Compound  Symmetry  Case  Method  Theoretical E_g^dir [eV]
Mg2TiGeO6  R3  -  PBEsol  3.303
PbZnSnSe4  I-4  +1% uniaxial strain along [001]  HSE06@PBE  1.818
ordered CuIn0.5Al0.5O2  P-3m1  -  GW (G0W0@PBE)  2.401
SnPbCd2Zn4Te8  Pm  -  r²SCAN  1.547
RuFeSe4  P2/m  -  PBEsol+U  1.077
InGaAlN3  P3m1  +1.2% uniaxial strain along [11-20]  HSE06@PBE  1.842
Zn3InAlO6  R3m  -3% biaxial strain in the (0001) plane  PBEsol  1.204
rubidium hexafluoronickelate(IV) (Rb2NiF6)  Fm-3m  -  PBEsol  1.762